Calculated properties

Aluminum substituting for zinc (AlZn) in CaZnF5 (calcium zinc fluoride) (No. 15) (1/4 substitution) was studied in r2SCAN, where its substitution energy equals -8.24 eV.
Within PBEsol, As substituting for B in w-BN (P63mc) (1 in 36) is found to have a substitution energy of 11.83 eV.
Within r2SCAN+D4, gold substituting for copper (AuCu) in La2Cu2Ga intermetallic (No. 12) (1/14 substitution) (remark: doubtful: it includes the strain energy of another functional's geometry) is found to have a substitution energy of -1.09 eV.
Tin substituting for platinum (SnPt) (11-fold site) in Pt2Si (platinum silicide) (No. 157) (1/18 substitution) was studied in r2SCAN (remark: doubtful: the cell's symmetry or starting geometry may have kept it from a lower structure), where its substitution energy equals 2.06 eV.
Within SevenNet-0 (machine-learned potential), gallium substituting for silicon (GaSi) (4-fold site) in Ge2SiN4 (No. 160) (1/4 substitution) is found to have a substitution energy of 1.82 eV.
Aluminum substituting for gallium (AlGa) (next to 2 As and 2 Bi) in Ga4As3Bi (No. 5) (1/24 substitution) was studied in PBEsol, where its substitution energy equals -0.04 eV.
Within r2SCAN, phosphorus substituting for aluminum (PAl) in 2H delafossite CuAlO2 (1/8 substitution) is found to have a substitution energy of 7.63 eV.
Within GAM, lead substituting for niobium (PbNb) (5-fold site) in γ-Nb4N3 (1/20 substitution) is found to have a substitution energy of 5.06 eV.
Sb substituting for Ge (site 3 of 5) in Ge5Si2C (Pm) (1 in 20) was studied in r2SCAN+SOC (remark: doubtful: it includes the strain energy of another functional's geometry), where its substitution energy equals 0.32 eV.
Within HSE06, S substituting for N (3-fold site) in SrN6 (Fddd) (1 in 36) (remark: doubtful: the cell isn't fully relaxed) is found to have a substitution energy of 1.03 eV.
Pb substituting for Ag in La4Pt3Ag (Pmm2) (1 in 4) was studied in PBEsol, where its substitution energy equals -0.29 eV.
Bromine substituting for fluorine (BrF) (1-fold site) in CsSbF4 (No. 5) (1/16 substitution) was studied in SevenNet-0 (machine-learned potential), where its substitution energy equals 2.24 eV.
Within PBEsol, Br substituting for O (2-fold site) in AgAlO2 (Pna21) (1 in 16) is found to have a substitution energy of 3.04 eV.
Sn substituting for Sb (site 2 of 2) in AuSb4Te7 (P-3m1) (1 in 12) was studied in vdW-DF2 (remark: doubtful: the cells may differ in a second way, such as a distortion that only some of them made, so their differences needn't come from the stated change), where its substitution energy equals -0.45 eV.
Within MACE-MPA-0 (machine-learned potential), Pd substituting for Al in NbRu2Al (Fm-3m) (1 in 8) is found to have a substitution energy of 2.48 eV.
Within r2SCAN, Sr substituting for K in K2CuNiF6 (I4/mmm) (1 in 6) (remark: doubtful: the cells may be in different spin or electronic states, so their differences needn't come from the stated change) is found to have a substitution energy of -2.45 eV.
Within r2SCAN+SOC, tantalum substituting for zirconium (TaZr) (next to 8 In and 4 Zr) in Zr4AuIn3 intermetallic (No. 123) (1/16 substitution) (remark: doubtful: it includes the strain energy of another functional's geometry) is found to have a substitution energy of 1.38 eV.
Within PET-OMAD-S (machine-learned potential), iodine substituting for tellurium (ITe) in Pd5Ag2Te (palladium silver telluride) (No. 107) (1/4 substitution) is found to have a substitution energy of 1.22 eV.
Within BEEF-vdW, tellurium substituting for antimony (TeSb) in ordered GaP0.75Sb0.25 (No. 38) (1/4 substitution) is found to have a substitution energy of 0.11 eV.
Titanium substituting for calcium (TiCa) (17-fold site) in CaSi3 (calcium silicide) (No. 139) (1/16 substitution) was studied in PBEsol, where its substitution energy equals 1.20 eV.
Ge substituting for C (next to 1 Si, 2 Ti and 1 W) in WTi2SiC4 (Pm) (1 in 16) was studied in SCAN+rVV10 (remark: doubtful: it includes the strain energy of another functional's geometry), where its substitution energy equals 2.14 eV.
Within PBEsol, Ba substituting for La (next to 4 Ga and 10 La) in La8FeGa2 (P-1) (1 in 24) is found to have a substitution energy of 0.39 eV.
In substituting for Ge (next to 1 Al and 3 Ge) in AlGeP (P3m1) (1 in 8) was studied in PBEsol+D3 (remark: doubtful: it includes the strain energy of another functional's geometry), where its substitution energy equals 1.05 eV.
Nitrogen substituting for oxygen (NO) in Ba2LaTaO6 (barium lanthanum tantalum oxide) (No. 148) (1/18 substitution) was studied in PBEsol, where its substitution energy equals 5.38 eV.